Computed values

We ran SG4 on BiRhSr in P2_1/m, no. 11 (remark: doubtful: it includes the strain energy of another functional's geometry) and found that its heat of formation is -0.43 eV/atom.
When ZrHfI2Br2Cl2 in C2, no. 5 is calculated with MACE-MPA-0 (machine-learned potential) (remark: doubtful: it includes the strain energy of another functional's geometry), the heat of formation is -1.50 eV/atom.
We ran TM on Al3MoSc4 in I4/mmm, no. 139 (remark: doubtful: it includes the strain energy of another functional's geometry) and found that its heat of formation is -0.35 eV/atom.
When a 2D sheet of GaAuTe2 in Ibam, no. 72 (1 layer) is calculated with r²SCAN+D3(BJ), the heat of formation is -0.13 eV/atom.
When AuRbC2 in P4/mmm, no. 123 is calculated with mBEEF (remark: doubtful: it includes the strain energy of another functional's geometry), the heat of formation is 0.01 eV/atom.
We ran vdW-DF-cx on InAlCr2Se6 in Cm, no. 8 (remark: doubtful: it includes the strain energy of another functional's geometry) and found that its heat of formation is -0.56 eV/atom.
We ran SevenNet-l3i5 (machine-learned potential) on ZrGeO4 in P2_1/c, no. 14 and found that its heat of formation is -2.38 eV/atom.
We ran r²SCAN on PbCaZnS3 in Cmcm and found that its heat of formation is -1.28 eV/atom.
We ran GGA-PBEsol on FeMnTa2 in P4/mmm, no. 123 and found that its heat of formation is -0.22 eV/atom.
We ran r²SCAN+SOC on Hf4C2AsSe in P-6m2, no. 187 (remark: doubtful: it includes the strain energy of another functional's geometry) and found that its heat of formation is -1.23 eV/atom.
We ran HSE on In2Pd4LaMg in R-3m, no. 166 (remark: doubtful: it includes the strain energy of another functional's geometry) and found that its heat of formation is -0.86 eV/atom.
We ran PET-OMAD-S (machine-learned potential) on BaSbAs in P3m1 (remark: doubtful) and found that its heat of formation is -0.71 eV/atom.
When Cd2BeMgTe4 in Cm, no. 8 is calculated with GGA-PBEsol, the heat of formation is -0.44 eV/atom.
We ran GGA-PBEsol on AgCuLu2Ba2S6 in Amm2, no. 38 and found that its heat of formation is -1.70 eV/atom.
When Co2NbMg in P4/mmm, no. 123 is calculated with GGA-PBEsol, the heat of formation is -0.06 eV/atom.
When Cr2Nb2VTi2 in C2/m, no. 12 is calculated with GGA-PBEsol, the heat of formation is 0.09 eV/atom.
We ran SOGGA on HgCdMg2Te4 in P3m1, no. 156 (remark: doubtful: it includes the strain energy of another functional's geometry) and found that its heat of formation is -0.47 eV/atom.
When Tl3ClBr2 in Immm, no. 71 is calculated with HSE, the heat of formation is -1.01 eV/atom.
When Nb4Mo3Ru2 in P-3m1 is calculated with GGA-PBEsol, the heat of formation is -0.15 eV/atom.
When KLiZnTe2 in I-4m2 is calculated with r²SCAN+D3(BJ)-ATM, the heat of formation is -1.01 eV/atom.
When Tl3Cs2I4Br in C2/m, no. 12 is calculated with PET-MAD-S 1.6+D3(BJ) (machine-learned potential), the heat of formation is -1.37 eV/atom.
We ran HSE on RuNi5 in Amm2 (remark: doubtful: it includes the strain energy of another functional's geometry) and found that its heat of formation is 0.02 eV/atom.
We ran r²SCAN on In2Pd3As in Cmc2_1, no. 36 (remark: doubtful: it includes the strain energy of another functional's geometry) and found that its heat of formation is -0.49 eV/atom.
We ran DFT-LDA on Be3SeS2 in C2/m and found that its heat of formation is -0.95 eV/atom.